First-principles data

compound  case  theory  remark  C_Q(²H) [MHz]  asymmetry parameter η of the electric field gradient tensor
InGaZnO₄ in a low-density amorphous state at 4.75 g/cm³  H atom (neighbours Zn at 1.65 Å (which has 3 O), Ga at 1.85 Å (3 O); nearest O at 2.74 and 2.75 Å) at an O vacancy holding two H (charge 0; as two H on metals; the missing O was bonded to 1 Ga and 2 Zn; nearest metals Ga at 1.8 Å, Zn at 2.0 Å, Zn at 2.8 Å, In at 2.9 Å and Ga at 3.7 Å)  HSE06 on r2SCAN geometries  such values missed their lab check, which had only other elements; a learned potential made the glass  0.068  0.12